Simulation summary

- AuInO$_{2}$ (R$\bar{3}$m): GGA-PBEsol electronic density of states near the Fermi level (within about 0.2 eV) 0.173 states/eV per atom, mean Fermi speed 1.902 10⁵ m/s
- diboron trioxide (R$\bar{3}$c), two-dimensional (2D) nanosheet, 4 monolayers: r2SCAN+rVV10 ionization potential 7.52 eV
- A-type scandium sesquioxide (0001), film thickness 22.2 Å: rigid-ion Morse (force field) E$_{surf}$ 0.53 J m-2
- PdTeSe (P3m1), neutral vacant palladium site, 27-atom supercell, referenced to the pure elements: SevenNet-0 (machine-learned potential) energy of formation 1.11 eV
- TaGeSi (0001) (P3$_{2}$12), film thickness 8.9 Å: GGA-PBE electronic density of states near the Fermi level (within about 0.2 eV) 0.693 states/eV per atom
- Na$_{2}$HF (P4/mmm): GGA-PBE (remark: doubtful: it includes the strain energy of another functional's geometry) mixing energy relative to NaF and NaH in the Fm$\bar{3}$m structure 6.618 meV atom⁻¹
- CoTi, slab model of the (110) surface, roughly 8 Å in thickness, outermost Ti sites occupied by Ga: GGA-PBEsol electron work function 4.89 eV
- CsKAgSbCl6 (F-43m): PET-OMAD-S (machine-learned potential) maximum zone-centre vibrational frequency of the computational cell 272.2 1/cm
- TaP$_{4}$ (101) (P4/mmm), film thickness 10.8 Å: AM05 electron work function 4.57 eV
- AlIn$_{2}$Ga$_{9}$Se$_{3}$S$_{9}$ (P31m): MACE-MPA-0+D3(BJ) (machine-learned potential) Voigt–Reuss–Hill shear modulus 22.15 GPa, VRH Young's modulus 54.88 GPa, maximum zone-centre vibrational frequency of the computational cell 410.6 1/cm, mixing energy relative to InGa$_{3}$SeS$_{3}$ and AlGa$_{3}$SeS$_{3}$ in the P3m1 structure -2.549 meV atom⁻¹, VRH Poisson's ratio 0.239
- Zn$_{3}$SeTe$_{2}$ (11$\bar{2}$0) (P3m1), film thickness 6.3 Å: GGA-PBEsol computed direct gap E$_{g}$,dir 1.805 eV
- Mg$_{3}$Cu$_{2}$As$_{2}$Te (P4/mmm), neutral vacant copper site, 32-atom supercell, referenced to the pure elements: GGA-PBEsol energy of formation -0.15 eV
- TiNiSi$_{2}$ (001) (Pmmn), film thickness 9.7 Å: GGA-PBEsol electronic density of states near the Fermi level (within about 0.2 eV) 0.668 states/eV per atom
- BN (P-6m2), sheet, 1 layer: HSE06 hybrid DFT ionization potential 6.64 eV
- Mg$_{3}$ZnSO$_{3}$ (Amm2): GGA-PBEsol ρ$_{calc}$ 3.994 g/cm3, average nearest-neighbor distance ⟨d$_{NN}$⟩ 2.159 angstrom, lattice parameter a 3.172 angstrom, unit cell dimension b 9.095 angstrom, cell length c 6.294 angstrom, average bond length from O to its 6 closest atoms 2.216 angstrom
- PtNiGeSi (110) (P4mm), film thickness 4.8 Å: revPBE electron work function 4.58 eV